LDA gives TiSe (P-6m2) a density of electronic states g(E) within roughly 0.2 eV on either side of the Fermi level of 0.240 states/eV per atom and an average Fermi velocity of 2.068 10⁵ m/s. LDA predicts that ε-TiO ((0001) biaxial strain, ε = +3%) has a density of electronic states g(E) within roughly 0.2 eV on either side of the Fermi level of 0.164 states/eV per atom. HSE12s gives Ca2La4CoNi3 (Cm) a density of electronic states g(E) within roughly 0.2 eV on either side of the Fermi level of 0.736 states/eV per atom. HISS predicts that Y3Si2 (P4/mbm) (in the Sc3Si2 lattice) has a density of electronic states g(E) within roughly 0.2 eV on either side of the Fermi level of 0.585 states/eV per atom. PBEsol predicts that Hf3TiC4 (I4/mmm) has a density of electronic states g(E) within roughly 0.2 eV on either side of the Fermi level of 0.142 states/eV per atom, a VRH shear modulus G of 186.3 GPa, a Hill-averaged Young's modulus of 447.5 GPa, a stiffness matrix element C11 of 534.0 GPa, a stiffness matrix element C12 of 106.4 GPa and a stiffness matrix element C13 of 107.5 GPa. LDA predicts that ZrTiSe2Te2 (P3m1) (uniaxial strain ∥ [11-20]: -0.5%) has a density of electronic states g(E) within roughly 0.2 eV on either side of the Fermi level of 0.349 states/eV per atom. LAK predicts that L12 Cu3Al has a density of electronic states g(E) within roughly 0.2 eV on either side of the Fermi level of 0.291 states/eV per atom and an average Fermi velocity of 10.92 10⁵ m/s. WC gives VTiSi (P4/nmm) (on the lattice of ZrTiSi) a density of electronic states g(E) within roughly 0.2 eV on either side of the Fermi level of 1.167 states/eV per atom. r2SCAN+SOC gives Ru5Ag3 (Amm2) (on the lattice of Ru5Rh3) a density of electronic states g(E) within roughly 0.2 eV on either side of the Fermi level of 0.988 states/eV per atom. vdW-DF-cx gives SrMg2Sn2 (I4/mmm) (uniaxial strain ∥ [110]: -1.2%) a density of electronic states g(E) within roughly 0.2 eV on either side of the Fermi level of 0.393 states/eV per atom, a strain energy per atom of 0.596 meV per atom and a tension-positive uniaxial stress of -0.600 GPa. TM predicts that PtGeSi (F-43m) has a density of electronic states g(E) within roughly 0.2 eV on either side of the Fermi level of 0.403 states/eV per atom and an average Fermi velocity of 8.716 10⁵ m/s. r2SCAN predicts that TiTaSi4 (F222) has a density of electronic states g(E) within roughly 0.2 eV on either side of the Fermi level of 0.246 states/eV per atom, an isotropically averaged Drude plasma energy of 4.350 eV and a direction-averaged resistivity scaling figure of merit (ρ0λ) of 20.44 10⁻¹⁶ Ω m². HSE06 predicts that half-Heusler CuMgBi (P = 3 GPa) has a density of electronic states g(E) within roughly 0.2 eV on either side of the Fermi level of 0.134 states/eV per atom. PBEsol gives Hf4InPtN2 (P-6m2) a density of electronic states g(E) within roughly 0.2 eV on either side of the Fermi level of 0.497 states/eV per atom, a VRH shear modulus G of 88.43 GPa, a Hill-averaged Young's modulus of 227.8 GPa, a stiffness matrix element C11 of 278.0 GPa, a stiffness matrix element C12 of 109.7 GPa and a stiffness matrix element C13 of 133.6 GPa. r2SCAN predicts that Pt2B (P6_3/mmc) has a density of electronic states g(E) within roughly 0.2 eV on either side of the Fermi level of 0.540 states/eV per atom, an isotropically averaged Drude plasma energy of 5.945 eV, a basal-plane Drude plasma energy ħω_p of 6.072 eV, a Drude plasma energy ħω_p along the c axis of 5.683 eV, a direction-averaged resistivity scaling figure of merit (ρ0λ) of 8.578 10⁻¹⁶ Ω m² and an ab-plane ρ × λ of 8.072 10⁻¹⁶ Ω m². HSE06 gives ZrGa2Ge (P4/mmm) a density of electronic states g(E) within roughly 0.2 eV on either side of the Fermi level of 0.365 states/eV per atom, a VRH shear modulus G of 32.48 GPa, a Hill-averaged Young's modulus of 88.26 GPa, a stiffness matrix element C11 of 141.3 GPa, a stiffness matrix element C12 of 79.77 GPa and a stiffness matrix element C13 of 94.10 GPa.